Simulation summary

Crystal	Space group	Case	Method	Remark	Result
1L-TaOBr2 in the NbOI2-type phase	-	high-symmetry nonpolar form, at the FE lattice parameters	PBEsol	not checked against measurements; it has no polar well	energy referenced to the polar configuration 0.0 meV per 8-atom cell
a-In–Ga–Zn–O with cation ratio In:Ga:Zn = 1:4:1	-	O atom (bonded to 1 In, 1 Ga and 1 Zn; 3.44 Å from the defect) at an O vacancy holding one H (charge +1; as H on metal; the missing O was bonded to 2 Ga; nearest metals Ga at 1.8 Å, Ga at 2.4 Å, Zn at 2.7 Å, Ga at 2.9 Å and Zn at 3.0 Å)	r2SCAN	such values missed their lab check; a learned potential made the glass	nuclear quadrupole coupling constant C_Q of ¹⁷O 5.90 MHz; quadrupolar asymmetry parameter ηQ 0.49
amorphous InGaO_x (In/Ga = 2/1)	-	O atom (bonded to 1 In and 2 Ga; 3.69 Å from the defect) at an O vacancy holding one H (charge +1; as H on metal; the missing O was bonded to 2 In and 1 Ga; nearest metals Ga at 1.9 Å, In at 2.3 Å, In at 2.6 Å, In at 3.2 Å and In at 3.4 Å)	LAK on r2SCAN geometries	such values missed their lab check; a learned potential made the glass	nuclear quadrupole coupling constant C_Q of ¹⁷O -3.64 MHz
α-quartz GeO2	P3121	Al on Ge's site next to P on Ge's site, charge +1, spin 1/2, about C1 symmetry, nucleus: Ge with 4 O at 1.72 to 1.75 Å, 3.48 Å from the atom with the most spin	r2SCAN on HSE06 geometries	HSE06, which gave the structure, may spread the hole too far; the isotropic part lacks core polarization	a_iso(⁷³Ge) 2.43 MHz; uniaxial part (A∥ − A_iso)/2 of the Ge-73 hyperfine tensor -0.07 MHz
SiC	F-43m, cubic	interstitial copper at an intrinsic stacking fault on the (111) plane, in the q = +1 charge state	r2SCAN (VASP)	-	QTAIM charge of Cu at the energetically most favorable site in the fault 0.3 e; minimum Cu–C separation for the most stable site within the fault 1.952 Å; net atomic charge of Cu from Bader analysis, far from the fault 0.3 e; d_min(Cu–C) far from the fault 1.967 Å
oxygen vacancy with added NH near the interface of monoclinic HfO2(001) on amorphous SiO2	-	m-HfO2 side of interface 1, defect-interface separation 0.7 Å	HSE06	one site in one model; the passivant doesn't stay bonded at the defect; the defect moves or rebonds away from this site; this method missed its lab check	trap level Et(+4/+3) above EV of monoclinic HfO2 1.11 eV
a-In–Ga–Zn–O with cation ratio In:Ga:Zn = 2:1:1	-	In atom (neighbours O at 2.08, 2.10, 2.18, 2.25, 2.30 and 2.55 Å; nearest metal Ga at 3.11 Å; 2.35 Å from the defect) at an O vacancy with one H 2.4 Å away (charge 0; as H on metal; the missing O was bonded to 1 In and 2 Ga; the metals nearest to the vacant site are In at 1.8 Å, In at 2.4 Å, Ga at 2.6 Å, Zn at 3.0 Å and Ga at 3.5 Å)	LAK on r2SCAN geometries	not checked against measurements; a learned potential made the glass; the isotropic part lacks core polarization; this form is never the stable one in HSE06	A_iso(¹¹⁵In) -45.1 MHz; weakest principal hyperfine coupling to the indium-115 nucleus -27.1 MHz; middle eigenvalue of the In-115 hyperfine matrix (ordered by magnitude) -52.6 MHz; ¹¹⁵In hyperfine coupling tensor principal component (largest in magnitude) -55.5 MHz
MoP	P-6m2, hexagonal	point defect Bi_P, chemical-potential range limited by precipitation of the pure elements or by vacancies forming spontaneously, without other compounds as competing phases	RPBE on r2SCAN geometries	not checked against measurements	heat of solution of bulk bismuth at the Mo-rich limit 3.29 eV; heat of solution of bulk bismuth at the P-rich limit 4.55 eV
anatase TiO2	I4_1/amd, tetragonal	point defect Cr_Ti, charge +1, spin 1/2, about Cs symmetry, nucleus: O with 1 Cr at 1.78 Å and 2 Ti at 2.02 to 2.03 Å, 1.78 Å from the atom with the most spin	HSE06	-	isotropic hyperfine parameter a for ¹⁷O 4.84 MHz; ¹⁷O anisotropic hfi parameter (A∥ − a)/2 -8.11 MHz; nuclear quadrupole coupling constant of ¹⁷O -2.25 MHz; electric field gradient asymmetry parameter 0.12; Voronoi spin population of the atom -0.031 electrons; s-projected spin magnetization within the atom's PAW sphere -0.001 electrons
OH⁻ attack on an Y(OH)F(H2O)-OY(OH)2(H2O) cluster representing Y2O3 with Y–O bond rupture in aqueous medium	-	microsolvated by 3 additional H2O, c(etchant) = 1 mol/L, bond hydrolysis	LC-ωPBE-D3(BJ)/SMD//B3LYP-D4	this method missed its lab check; the change with temperature is unreliable; the metal has fewer neighbors than in many solids, so may react far more easily than its film; the metal may hold too few waters; ωB97M-V's barriers on metals are below measured ones; forms with a further bridge, which can be much lower, were left out	per-bond log10 TST rate (rate in s⁻¹) for 1 M etchant at T = 80 °C 8.0
β-Si3N4	P6_3/m, hexagonal	point defect Ir_Si, charge -1, spin 1, about Cs symmetry, nucleus: Ir with 5 N at 1.94 to 2.51 Å, part of the defect and with the most spin	r2SCAN on HSE06 geometries	transition-metal guests' couplings missed their lab check; the ground state is unsure; the orbital term is left out, and may be large; the isotropic part lacks core polarization; in a test radical the isotropic part was over 25% off the all-electron value	anisotropic ¹⁹³Ir hyperfine constant b (A∥ = a + 2b) -20.1 MHz
SiGe:V (F-43m, N_V = 7.3×10²⁰ cm⁻³, 3.12% of Si sites)	-	ordered alloy, periodically repeated neutral dopants, lattice constants fixed at the undoped r2SCAN values, no SOC	HSE06 on r2SCAN geometries	not checked against measurements	average energy of the majority-spin V d-derived valence-band level, referenced to the valence band maximum -1.05 eV; bottom of the majority-spin V d level in the valence band (above the valence band edge) -1.05 eV; upper edge of the V d states within the valence band in the majority-spin channel, referred to the VBM -1.05 eV; percentage filling of the majority-spin V-d level within the valence band 100 %; share on V of the majority-spin V d level in the valence band 30 %
amorphous-phase InGaZnO4	-	O atom (neighbours Ga at 1.77 Å (which has 4 O), Ga at 1.82 Å (4 O); 3.6 Å from the defect) at an O vacancy with one H 2.1 Å away (charge -1; as H on metal; the missing O was bonded to 1 Ga and 2 Zn; the metals nearest to the vacant site are Zn at 1.4 Å, Ga at 1.6 Å, Zn at 2.8 Å, Zn at 3.4 Å and Zn at 3.6 Å)	LAK on r2SCAN geometries	such values missed their lab check; a learned potential made the glass; metals trap two of the electrons, and in HSE06 such forms are almost never as stable as charge +1; the sign means little, as η is near 1	nuclear quadrupole coupling constant C_Q of ¹⁷O -4.41 MHz; quadrupolar asymmetry parameter ηQ 0.88
ZnSe (F-43m) with Cl on 1.56% of the Se sites (3.4×10²⁰ cm⁻³)	-	periodic array of neutral dopants, at the undoped r2SCAN lattice	r2SCAN	the same calculation in HSE06 missed its lab check	relative shift in the optical (conductivity) effective mass caused by the spin–orbit interaction (undoped host, rigid-band model, matched electron concentration) 0.0 %
abstraction reaction Cu(iPr-amd) + O -> Cu(CH3CH(CH3)NC(CH2)NCH(CH3)CH3) + OH (gas phase)	-	iPr-amd: N,N'-diisopropylacetamidinate	ωB97X-D3(BJ)	-	C–H bond distance (reacting bond, first reactant) 1.10 Å; Mayer bond order of the first reactant's reacting carbon–hydrogen bond 0.94; q_Hirshfeld(Cu) in the first reactant 0.36 e; Hirshfeld partial charge on C at the reaction center of the first reactant -0.11 e
c-Si	-	point defect Ca_i, charge 0, spin 1, about C3v symmetry, nucleus: Si with 4 Si at 2.33 to 2.49 Å and 1 Ca at 2.82 Å, 2.82 Å from the atom with the most spin, mean of 3 alike	HSE06	probably depends on the cell's size; rough, as it's sensitive to the k-mesh; the isotropic part lacks core polarization	²⁹Si principal hyperfine coupling constant (smallest in magnitude) 1.60 MHz; ²⁹Si hyperfine parameter A2 (principal values ordered by magnitude) 3.25 MHz; largest-magnitude principal component of A(²⁹Si) -4.02 MHz
MgO	Fm-3m	Pd on Mg's site, charge 0, spin 1, about Oh symmetry, nucleus: Mg with 6 O at 2.10 to 2.11 Å, 2.98 Å from the atom with the most spin, mean of 12 alike	DD-PBE0 on HSE06 geometries	the isotropic part lacks core polarization	²⁵Mg Fermi contact term a_iso 0.36 MHz; b(²⁵Mg) = (A∥ − a)/2 -0.13 MHz
amorphous In-Ga-Zn oxide (In:Ga:Zn = 3:2:1)	-	O atom (bonded to 2 In, 1 Ga and 1 Zn at 1.91 to 2.32 Å), defect-free, quenched sample 6	HSE06 on r2SCAN geometries	such values missed their lab check; a learned potential made the glass; the sign means little, as η is near 1	nuclear quadrupole coupling constant C_Q of ¹⁷O 2.70 MHz
cubic Sc2O3	Ia-3, cubic	point defect F_O, spin state with total moment 1 μB for defect charge 0 and 0 μB for defect charge -1	DD-r2SCAN	such barriers missed their lab check, and real ones can be far lower	classical barrier to electron trapping by the defect in charge state 0, from configuration-coordinate curves 0.02 eV; Marcus barrier for electron capture in charge state 0 0.02 eV
polar orthorhombic (Pca21) HfO2 with Li on 6.25% of the cation sites and compensating vacancies on 4.69% of the O sites	-	stress-free, one quasi-random Hf30Li2O61 cell, lowest unconstrained path found for polarization reversal in 32 formula units	r2SCAN+rVV10	not checked against measurements	ferroelectric switching barrier 15.2 meV per formula unit
Al(CH3)3Cl* + Cu* → Al(CH3)2Cl* + Cu(CH3)* on η2-CuAl(001) (axes b < c < a) with mixed Al/Cu termination	-	-	harmonic transition-state theory on optB88-vdW//rev-vdW-DF2	the same calculation in rev-vdW-DF2 missed its lab check on barriers	log10 k_fwd (s⁻¹ per site, unit coverages) at 200 °C 6.8; log10 k_fwd (s⁻¹ per site, unit coverages) at 300 °C 8.1; log10 k_fwd (s⁻¹ per site, unit coverages) at 400 °C 8.9; log10 kb (s⁻¹ per site, unit coverages) at 300 °C 2.5
amorphous In-Ga oxide (In:Ga = 1:2)	-	O atom (bonded to 2 In and 1 Ga; 2.74 Å from the defect) at interstitial H (charge -1; as a hydroxyl; nearest metals In at 2.5 Å, In at 2.5 Å, Ga at 2.5 Å, Ga at 2.6 Å and In at 2.6 Å)	r2SCAN	such values missed their lab check; a learned potential made the glass; metals trap two of the electrons, and in HSE06 such forms are almost never as stable as charge +1	nuclear quadrupole coupling constant C_Q of ¹⁷O 5.71 MHz; quadrupolar asymmetry parameter ηQ 0.31
a single Si adatom on Zr(0001)	-	-	PBEsol	not checked against measurements	atomic adsorption energy with respect to the isolated atom (negative means binding) -5.443 eV
monolayer H-WTe2 on a monolayer of polar CuInP2S6	-	√3×√3 on 1×1 cells, rotated by 30°, the polar layer strained to fit, the polar layer's dipole away from H-WTe2, which lies on its side without the Cu	rev-vdW-DF2 with spin-orbit coupling	not checked against measurements; rough, as the gap is nearly or fully closed	E_VBM referred to the vacuum level above, at Γ after zone folding into the supercell BZ -4.684 eV; share of the VBM partial charge density in layer 1 from the bottom 26 %; share of the VBM partial charge density in layer 2 from the bottom 74 %; conduction band minimum at the supercell Γ point relative to the vacuum level above -4.565 eV; contribution of layer 1 from the bottom to the conduction band minimum 63 %; contribution of layer 2 from the bottom to the conduction band minimum 37 %